{"formula": "WMo2VO8", "sg": "P2/m", "xc": "LAK", "remark": "doubtful: it includes the strain energy of another functional's geometry", "heat of formation [eV per atom]": -2.22}
{"formula": "Li5AsO5", "sg": "C2/m", "xc": "GGA-PBEsol", "heat of formation [eV per atom]": -1.90}
{"formula": "IrPO2F6", "sg": "Cmmm", "xc": "rev-vdW-DF2", "heat of formation [eV per atom]": -1.45}
{"formula": "Ir5Ni2Si2Ge2", "sg": "P3m1", "xc": "r²SCAN", "heat of formation [eV per atom]": -0.25}
{"formula": "CuPbSiP3", "sg": "Cm", "xc": "PET-OMat-S (machine-learned potential)", "heat of formation [eV per atom]": 0.01}
{"formula": "MgHg4SSe4", "sg": "R3m", "xc": "r²SCAN", "heat of formation [eV per atom]": -0.47}
{"formula": "Hf5IrIn4", "sg": "P4/mmm", "xc": "GGA-PBEsol", "heat of formation [eV per atom]": -0.36}
{"formula": "LuZrSi2", "sg": "Amm2", "xc": "r²SCAN", "heat of formation [eV per atom]": -0.90}
{"formula": "SrPbSn2O6", "sg": "P4/nbm", "xc": "r²SCAN", "heat of formation [eV per atom]": -2.06}
{"formula": "ZrTaSnS6", "sg": "Cm", "xc": "r2SCAN+D3(BJ)", "heat of formation [eV per atom]": -1.19}
{"formula": "Sn4SbAs2", "sg": "P1", "xc": "HSE06", "heat of formation [eV per atom]": 0.03}
{"formula": "K2LiRhF6", "sg": "Fm-3m", "xc": "rSCAN", "heat of formation [eV per atom]": -2.64}
{"formula": "Y5NiTe4", "sg": "I4/m", "xc": "GGA-PBEsol", "heat of formation [eV per atom]": -1.17}
{"formula": "Ta2MoWN2", "sg": "P2_1/m", "xc": "r²SCAN", "heat of formation [eV per atom]": -0.86}
{"formula": "MgGeO3", "sg": "P4mm", "expt.": "MgGeO3 (phase not stated): formation enthalpy -1208.3 kJ/mol (298 K)", "xc": "SevenNet-l3i5+D3(BJ) (machine-learned potential)", "heat of formation [eV per atom]": -1.95}
{"formula": "Co6NiTa2Si2", "sg": "P3m1", "xc": "LDA", "remark": "doubtful: it includes the strain energy of another functional's geometry", "heat of formation [eV per atom]": -0.34}
{"formula": "V3Hf4Ga", "sg": "Pmmm", "xc": "r²SCAN", "remark": "doubtful", "heat of formation [eV per atom]": -0.15}
{"formula": "Li2SnF6", "sg": "P312", "xc": "HSE06", "remark": "doubtful: it includes the strain energy of another functional's geometry", "heat of formation [eV per atom]": -2.82}
{"formula": "Li2InGaSe4", "sg": "I-42m", "xc": "GGA-PBEsol", "heat of formation [eV per atom]": -0.74}
{"formula": "Ba2SrBr6", "sg": "P-62m", "xc": "vdW-DF3-opt2", "heat of formation [eV per atom]": -2.54}
{"formula": "Ti6TlInN2", "sg": "P4/mmm", "xc": "TPSS", "remark": "doubtful: it includes the strain energy of another functional's geometry", "heat of formation [eV per atom]": -0.87}
{"formula": "Ir3Ga", "sg": "Fm-3m", "xc": "LAK", "remark": "doubtful: it includes the strain energy of another functional's geometry", "heat of formation [eV per atom]": 0.11}
{"formula": "Cd4SSe3", "sg": "C2/m", "xc": "r²SCAN", "heat of formation [eV per atom]": -0.66}
{"formula": "Au6Sn5", "sg": "C2/c", "xc": "PET-OMat-S (machine-learned potential)", "heat of formation [eV per atom]": -0.15}